Computed values

monoclinic Zn2MgSe3 (Cc) by r²SCAN -> maximum longitudinal piezoelectric stress coefficient 0.11 C m⁻², max. longitudinal piezo coefficient d 1.6 pC/N, largest piezoelectric shear constant d 2.8 pC/N, hydrostatic d coefficient magnitude 0.0 pC/N, largest longitudinal piezoelectric voltage constant 20.5 mV m/N, max. thickness-mode k² 0.1 %
orthorhombic CoMoB (Pnma) by r²SCAN (remark: without LO-TO splitting) -> highest optical phonon frequency at Γ 597 cm⁻¹
Zr2FeNiSb2 (R3m) by r²SCAN -> gravimetric heat capacity at constant volume (298 K) 0.258 kJ/(kg K)
orthorhombic MgBaSi (Pnma) by HSE06 + SOC -> σ/τ at zero doping and T = 300 K 0.0026 ×10¹⁸ per Ω m s, σ/τ at zero doping and T = 600 K 0.26 ×10¹⁸ per Ω m s, σ/τ at zero doping and T = 900 K 1.5 ×10¹⁸ per Ω m s
monoclinic cobalt hydroxybromide (C2/m) by r2SCAN+U and HSE06 -> largest ωLO among the polar modes 3718 cm⁻¹
ZB gallium monoarsenide by HSE06 + SOC -> intrinsic electron or hole concentration at 900 K 4.8e+15 cm^-3
reidite-type hafnium(IV) silicate, holes by r2SCAN + SOC -> largest ratio of power factor to scattering time at 300 K 22 ×10¹⁰ W/(m K² s), largest ratio of power factor to scattering time at 600 K 43 ×10¹⁰ W/(m K² s), largest ratio of power factor to scattering time at 900 K 49 ×10¹⁰ W/(m K² s)
PrP3O9 (C2221) by r²SCAN -> largest electro-optic tensor element rij 1.04 pm/V, largest product of the cubed refractive index and the Pockels coefficient 4.60 pm/V, maximum electro-optic figure of merit n³r/ε (ε along the field) 0.66 pm/V
monoclinic calcium metavanadate (C2/c) by r²SCAN -> atomic volume 16 Å^3/atom
monoclinic Mo2BaTeO9 (P2_1) by r²SCAN (remark: signs depend on the cell's orientation) -> purely electronic Pockels coefficient r12 0.25 pm/V, purely electronic Pockels coefficient r32 0.68 pm/V, purely electronic Pockels coefficient r22 0.71 pm/V, purely electronic Pockels coefficient r61 0.23 pm/V, purely electronic Pockels coefficient r52 -0.45 pm/V, purely electronic Pockels coefficient r43 0.59 pm/V
tetragonal trisilver phosphate (I-42m), electrons by HSE06 + SOC -> thermopower at 300 K for a doping level of 1e+18 cm⁻³ -383 μV K⁻¹, thermopower at 300 K for a doping level of 1e+19 cm⁻³ -194 μV K⁻¹, thermopower at 300 K for a doping level of 1e+20 cm⁻³ -59 μV K⁻¹
monoclinic LaAsP4 (P2_1/m), at 300 K by r²SCAN -> lattice thermal conductivity along the a axis 3.0 W/(m K), lattice thermal conductivity along the b axis 5.5 W/(m K), κL along c 4.5 W/(m K)
triclinic NaP15 (P-1), holes by HSE06 + SOC -> thermopower at 600 K for a doping level of 1e+18 cm⁻³ 719 μV K⁻¹, thermopower at 600 K for a doping level of 1e+19 cm⁻³ 521 μV K⁻¹, thermopower at 600 K for a doping level of 1e+20 cm⁻³ 323 μV K⁻¹, thermopower at 600 K for a doping level of 1e+21 cm⁻³ 129 μV K⁻¹
hexagonal MoWSeS3 (P-6m2) by r2SCAN and r2SCAN+rVV10 -> high-frequency relative permittivity 11.5, ionic dielectric constant 0.12, refr. index 3.40, Δn 1.381, sub-bandgap reflectance 0.297, electronic contribution to the polarizability 20.8 Å³ per formula unit
SrAl2As2 (R-3m) by r2SCAN+rVV10 -> phonon free energy Fph(50 K) 36 meV per atom, phonon free energy Fph(100 K) 32 meV per atom, phonon free energy Fph(200 K) 15 meV per atom, phonon free energy Fph(298 K) -12 meV per atom, phonon free energy Fph(600 K) -138 meV per atom, phonon free energy Fph(1000 K) -363 meV per atom
2H-AgFeO2 (P63/mmc) by r2SCAN+U -> NN Fe–O separation 2.03 angstrom, NN Ag–O separation 2.09 angstrom
monoclinic TeSe5 (C2) by r2SCAN + SOC (remark: The undoped crystal's own electrons and holes change the coefficient by 10 μV/K or more up to 10¹⁸ per cm³ at 900 K, and the second set's often at heavier doping and lower temperature too. Those values hang on the gap, and on giving electrons and holes the same relaxation time. r2SCAN usually makes a gap too narrow. HSE06 gives these bands a gap of 1.28 eV) -> intrinsic electrical conductivity in the most conductive direction divided by the relaxation time at 600 K 0.0036 ×10¹⁸ per Ω m s, intrinsic electrical conductivity in the most conductive direction divided by the relaxation time at 900 K 0.11 ×10¹⁸ per Ω m s, σ/τ (no doping, second principal direction, T = 600 K) 0.0017 ×10¹⁸ per Ω m s, σ/τ (no doping, second principal direction, T = 900 K) 0.050 ×10¹⁸ per Ω m s, undoped σ/τ along the least conducting axis at 600 K 0.0016 ×10¹⁸ per Ω m s, undoped σ/τ along the least conducting axis at 900 K 0.047 ×10¹⁸ per Ω m s
Lu5Y3O12 (I212121) by r²SCAN -> root-mean-square displacement of lutetium atoms along a at 298 K 0.060 angstrom, rms vibrational amplitude of Lu in the b direction at 298 K 0.060 angstrom, Lu c-axis RMS displacement at 298 K 0.060 angstrom, root-mean-square displacement of yttrium atoms along a at 298 K 0.063 angstrom, rms vibrational amplitude of Y in the b direction at 298 K 0.063 angstrom, Y c-axis RMS displacement at 298 K 0.064 angstrom
Sn3O4 (P21/c), electrons by HSE06 + SOC -> largest ratio of power factor to scattering time at 300 K 7.3 ×10¹⁰ W/(m K² s), largest ratio of power factor to scattering time at 600 K 18 ×10¹⁰ W/(m K² s), largest ratio of power factor to scattering time at 900 K 29 ×10¹⁰ W/(m K² s)
rhombohedral HgMgSeS (R3m) by r²SCAN -> large-polaron binding energy for holes 35 meV, electron Fröhlich polaron binding energy 14 meV
orthorhombic ZnSiN2 (Pna21) by r²SCAN -> phonon-induced slope of Eg(T) at 300 K without thermal expansion -0.41 meV/K, explicit (electron-phonon) part of the zero-point shift of Eg -322 meV, constant-volume vibrational band-gap renormalisation at 300 K -384 meV
tetragonal YBaSe2F (P4/mmm) by r2SCAN+rVV10 and r2SCAN -> Frohlich constant for electrons 2.60, polaronic binding energy of a conduction electron 61 meV, polaron-renormalized electron effective mass 0.64 mₑ, Frohlich coupling strength for holes 3.00, binding energy of the hole polaron 71 meV, polaron mass for holes 0.98 mₑ
monoclinic Ni3VO8As (C2/m) by r2SCAN+U and HSE06 -> largest ωLO among the polar modes 924 cm⁻¹
tetragonal BeAg2GeO4 (I-4) by r²SCAN -> gravimetric heat capacity at constant volume (298 K) 0.413 kJ/(kg K)